Calculated properties

r2SCAN predicts that Ca1 O4 Si1 Sr1 in Cmcm, no. 63 has a compression modulus of 153 GPa.